DFT results

amorphous phase of InGaZnO4 (3 K/ps quench), O atom (bonded to 1 In and 2 Zn; to 2 In and 2 Zn without the defect; 3.02 Å from the defect) at interstitial H (charge -1; as H on metal; nearest metals Ga at 1.6 Å, Zn at 2.0 Å, Ga at 2.7 Å, Ga at 2.8 Å and Zn at 3.0 Å); HSE06 on r2SCAN geometries (remark: such values missed their lab check; a learned potential made the glass; usually not the lowest form at this charge); oxygen-17 quadrupolar coupling C_Q 4.45 MHz
the reaction Ti(CH3CH(CH2)CH3)(CH3)Cl2* → Ti(CH3C(CH2)CH3)(CH3)Cl2* + H* on Al-terminated Al3Ti(110); harmonic transition-state theory on optB88-vdW//rev-vdW-DF2 (remark: the same calculation in rev-vdW-DF2 missed its lab check on barriers; further bonds break past the saddle); log10 kf(200 °C) in s⁻¹ 4.4; log10 kf(300 °C) in s⁻¹ 5.9; log10 kf(400 °C) in s⁻¹ 7.0; log10 of the reverse rate coefficient in s⁻¹ per surface site at 300 °C, for unit coverages of the reacting species 9.0
clean Cu(111) surface, reaction Ru(EtCp)2 → C14H17Ru* + H* (by C-H scission; Ru(EtCp)2 = bis(ethylcyclopentadienyl)ruthenium) at a full inhibitor layer of butanethiol (bound by BuSH → C4H9S* + ½ H2; 6.1 per nm²), less one molecule per cell,, cell footprint 1.48 nm², gas pressure set to 10 Pa; transition-state theory on r2SCAN+rVV10 (remark: not checked against measurements; an unconfirmed saddle; assumes that the H is carried off; with estimated vibrations); log10 of the net turnover frequency in s⁻¹ at 150 °C, neglecting competing reactions -18.6; log10 of the net turnover frequency in s⁻¹ at 250 °C, neglecting competing reactions -15.2; log10 of the net turnover frequency in s⁻¹ at 350 °C, neglecting competing reactions -12.8
wurtzite Al0.75Sc0.25N with Ca on 6.25% of the cation sites and compensating vacancies on 2.08% of the N sites, stress-free, one quasi-random Al33Sc12Ca3N47 cell, uniform polarization reversal through the layered hexagonal structure; r²SCAN (remark: not checked against measurements); barrier height for polarization switching 96.1 meV per formula unit; reaction energy of polarization switching, E_final − E_initial, without dopant rearrangement 14.9 meV per formula unit; half of the polarisation reversal 2P_s along the c-axis 102.4 μC/cm²
reaction Ru(Cp)* → Ru(cyclo[CCHCHCHCH])* + H* on Ru(10-11); rev-vdW-DF2 (remark: this method missed its lab check); forward barrier Ea,fwd, referenced to the adsorbed reactant 0.92 eV
the aqueous cleavage of the Si-C bond of Si(CH2SiH3)2(OH)-CH2SiH3 (a cluster model of SiC or SiCO) by water, 3 further explicit waters, in pure water, direct path with no adduct; PBE0-D3(BJ)/SMD//B3LYP-D4 (remark: this method missed its lab check; the change with temperature is unreliable); lg(k/s⁻¹) per bond from Eyring theory in pure H2O at 80 °C -14.9; lg(k/s⁻¹) per bond from Eyring theory in pure H2O at 160 °C -11.2
surface reaction Ti(NH)I(ads) → Ti(HI)N(ads) on TiN(100) with N/Ti termination; harmonic transition-state theory on r2SCAN+rVV10//rev-vdW-DF2 (remark: the same calculation in rev-vdW-DF2 missed its lab check on barriers); log10 kf(200 °C) in s⁻¹ -21.4; log10 kf(300 °C) in s⁻¹ -15.3; log10 kf(400 °C) in s⁻¹ -11.0; log10 kr (s⁻¹) for the reverse reaction at 300 °C 10.4
isolated neutral B–Cs atom pair, lowest electronic state located, positive if the negative end points away from Cs; scalar-relativistic r2SCAN; dipole moment μ at an interatomic distance of 2 Å 6.60 D; dipole moment μ at an interatomic distance of 2.2 Å 6.90 D; dipole moment μ at an interatomic distance of 2.4 Å 7.45 D
aqueous GaCl2(H2O)-SbH2 + HF reaction (Ga–Sb cleavage, GaSb cluster model), 3 additional explicit water molecules, 1 M etchant, pathway in which the metal first binds the incoming group; ωB97M-V/SMD//B3LYP-D4 (remark: this method missed its lab check; includes the metal's uptake of water; the metal may hold too few waters); Gibbs free energy of the product complex relative to the separated reactants at 25 °C -5.3 kJ mol⁻¹
C14 HfAl2; RPBE//rev-vdW-DF2; enthalpy of formation at 298 K (harmonic approximation) -0.433 eV/atom
hexagonal AlN (aluminum nitride) (P6_3mc, no. 186), I1 stacking fault on (0001), ε⊥ = −3% (tension positive), energies as enthalpies at the resulting constant normal stress, period 51 Å; HSE06 on r2SCAN geometries (remark: not checked against measurements); theoretical narrowing of the energy gap Eg 0.239 eV; VBM shift relative to the perfect crystal 0.027 eV; ΔEc relative to the perfect crystal (positive = higher in energy) -0.211 eV; theoretical band gap of the perfect crystal 5.702 eV
In-Ga-Zn oxide (amorphous, 3:1:1 metal atomic ratio), Zn atom (bonded to 4 O; 3.27 Å from the defect) at an O vacancy holding two H (charge 0; as two H on metals; the missing O was bonded to 3 In and 1 Ga; nearest metals Ga at 1.8 Å, In at 2.3 Å, In at 2.7 Å, In at 2.7 Å and In at 3.4 Å); LAK on r2SCAN geometries (remark: such values missed their lab check; a learned potential made the glass); nuclear quadrupole coupling constant C_Q of ⁶⁷Zn 29.8 MHz
In-Ga-Zn oxide (amorphous, 4:1:1 metal atomic ratio), O atom (of a hydroxyl; neighbours Ga at 2.00 Å (which has 6 O), In at 2.18 Å (6 O), In at 2.51 Å (6 O); H at 0.993 Å; 0.99 Å from the defect) at interstitial H (charge +1; as a hydroxyl; nearest metals Ga at 2.4 Å, In at 2.6 Å, In at 2.6 Å, In at 2.9 Å and Ga at 3.2 Å); r2SCAN with half a core hole (remark: such values missed their lab check; a learned potential made the glass); change in oxygen K-edge X-ray absorption onset energy from that of the same atom without the defect 2.34 eV; defect-induced shift of the same atom's O K-edge absorption centroid 1.80 eV
gas-phase dissociative ionization e⁻ + Mo(O)MeCl → MoMeCl + O⁺ + 2 e⁻; CCSD(T)//ωB97X-D3(BJ) (remark: not checked against measurements; a large triples correction); 0 K thermochemical threshold energy 20.32 eV
solution-phase process HF + [SiH2(BH3)(SiH2OH)]⁻ → SiH2F(OH) + [SiH3(BH3)]⁻ (solvent: water), in pure water, 1 M undissociated molecules, continuum solvation only; ωB97M-V/SMD//B3LYP-D4 (remark: ωB97M-V favors borates' fluorination far too much, to judge by measurements; the continuum hydrates HF too weakly; continuum solvation is poor at so high a charge); reaction free energy at 25 °C -147.7 kJ mol⁻¹; electronic energy of reaction -141.1 kJ mol⁻¹
amorphous Al2O3 between TiN(001) electrodes, Ti atom (bonded to 5 N at 2.00 to 2.11 Å; in the electrode's outer plane) in a stack; LAK ΔSCF on r2SCAN geometries (remark: atoms' shifts narrowly missed their lab check; one small model of the interface; the stack has a lower, rebuilt form); Ti 2p3/2 binding energy relative to the Fermi level, calibrated to one measured line 455.09 eV; shift in Ti 2p binding energy from its average over the electrode's interior titanium atoms 0.03 eV
adsorbed MoH(CO)2 on Mo(110); rev-vdW-DF2; max. C-O bond length (adsorbate) 1.32 Å; d(Mo–H) in the adsorbate 1.96 Å
Si0.5Ge0.5(100)(2×1) surface with one hydrogen atom bonded to each end of every dimer, C atom (in C4H9O; bonded to 3 H and C) of reacted butanal (turned into C4H9O (with H from the slab, on Si)), at a coverage of 0.82/nm²; PBEsol ΔSCF on r2SCAN+rVV10 geometries (remark: one random arrangement of the alloy; other products may be lower); C 1s binding energy (referenced to the vacuum level of the adsorbate-free surface, calibrated to one measured line) 289.41 eV
free-standing HfO2 slab (parent phase: polar orthorhombic Pca21, orientation: (100), cation layers: 4), polar axis [001], no adsorbates; HSE06 on r2SCAN+rVV10 geometries (remark: this method missed its lab check; the k-mesh can miss a band edge); ionisation energy I from bulk Ev (mean of top and bottom faces) 8.69 eV
clean (0001) surface of hexagonal La2O3, O atom (in ClMoO2; bonded to Mo, and to La of the surface; one of 2 alike) of the adsorbed product of the step MoO2Cl2 → MoO2Cl* + Cl*, at a coverage of 0.83/nm²; HSE06 ΔSCF on r2SCAN+rVV10 geometries (remark: its lab check passed, but had no case like this; the substrate's O line converged slowly; the product may have lower forms; a little less sure, as it converged slowly); EB(O 1s) − EB(substrate O 1s) 1.25 eV
an extra Bi atom in organosilicate glass (SiCOH) with CH2 as a quarter of its bridges, mean over cells' lowest sites; DD-PBE0 on r2SCAN geometries (remark: not checked against measurements; the glass is a bond-switching model); trap level Et − Ev (2+/3+) 1.14 eV; trap level Et − Ev (+/2+) 2.28 eV; trap level Et − Ev (0/+) 3.73 eV; trap level Et − Ev (-/0) 6.34 eV
pristine (010) facet of Pnma NiSi (smallest lattice constant b), surface Si atom (bonded to 4 Ni and Si, and to Si of the adsorbate; 0.1 Å above the adsorbate-free surface's top heavy atom) beside reacted SiHCl3 (split into Cl2HSi (on Ni and Si) and Cl (on Si)), at a coverage of 0.89/nm²; PBEsol ΔSCF on r2SCAN+rVV10 geometries (remark: its lab check passed, but had no case like this; the thin slab distorts; the surface is metastable, as it has a lower form; other products may be lower); Si 2p3/2 binding energy (referenced to the Fermi level, calibrated to one measured line) 99.41 eV; EB(Si 2p3/2) − EB(substrate Si 2p3/2) -0.36 eV
Ge-doped tetragonal ZrO2 (P42/nmc) with 6.25% of the cation sites substituted, epitaxially strained to the (001) plane of the polar phase at -2% biaxial strain, in its own lowest-energy orientation, single Zr30Ge2O64 SQS; r2SCAN+rVV10 (remark: not checked against measurements); min(apc, bpc, cpc) 4.941 Å; second-longest pseudocubic lattice parameter 5.119 Å; longest pseudocubic lattice parameter 5.190 Å
rutile-structured TiO2, pseudomorphic (110) layer, equibiaxial strain 0%, crystal symmetry I212121; PBEsol (remark: not checked against measurements; its symmetry isn't settled; a negative frequency is imaginary); lowest optical phonon frequency ω(Γ) for the 24-atom cell with no LO-TO correction -7 1/cm; highest long-wavelength optical phonon frequency (24-atom cell, no longitudinal-transverse splitting) 795 1/cm
rocksalt AlN co-doped with 4.17% Ca on the cation sublattice and 4.17% O on the anion sublattice, fully relaxed, single Al46Ca2N46O2 SQS; r²SCAN (remark: the same calculation in r2SCAN+rVV10 missed its lab check); ΔE relative to wurtzite 358.6 meV per formula unit
tetragonal Os2Al3 (I4/mmm, no. 139), V_Os-V_Al divacancy; PBEsol (remark: not checked against measurements; uses lower magnetic states in which it wasn't relaxed); pair binding energy for Al vacancy and Os vacancy (> 0 is attractive) 0.85 eV
N vacancy near the SiO2/GaN interface, polar faces of GaN, 1.3 Å into the GaN from interface 1, the Ga face, (0001), of GaN against SiO2, total charge +1, reaction: the N vacancy + H2 → 2 H on its cations; r²SCAN (remark: one path at one site in one model; not checked against measurements); forward barrier height 1.26 eV; reverse barrier 1.87 eV; ΔE_rxn -0.61 eV
gaseous NbH⁻, quartet, anion of: niobium monohydride; r2SCAN-D4//ωB97X-D3(BJ) (remark: a ground state's spin is unsure); quartet-to-sextet electronic energy change -0.25 eV
gas-phase oxidative addition RhCp + Si2H6 → Rh(SiH3)2Cp; CCSD(T)//ωB97X-D3(BJ) (remark: the same calculation in ωB97M-V missed its lab check on transition metals' reaction enthalpies); 298 K reaction enthalpy -229.9 kJ mol⁻¹
alpha-quartz silica (P3_221, no. 154), substitutional Ag impurity at the Si site, charge -2, spin 1/2, about C2 symmetry, nucleus: O with 2 Si at 1.59 to 1.64 Å, 4.67 Å from the atom with the most spin, mean of 2 alike; r2SCAN on HSE06 geometries; nuclear quadrupole coupling constant of ¹⁷O -5.02 MHz; Voronoi spin population of the atom 0.004 electrons
gas-phase dissociative electron attachment e⁻ + Zr(SMe)4 → Zr(SMe)3⁻ + SMe; ωB97M-V//ωB97X-D3(BJ) (remark: not checked against measurements); 0 K thermochemical threshold energy 2.64 eV
NH3 adsorption on clean Ia-3 In2O3(111), adsorbed without dissociation, 0.56/nm²; r2SCAN+rVV10; d_min(N_ads-In_surf) 2.33 Å; largest change in N-H bond length on adsorption 0.003 Å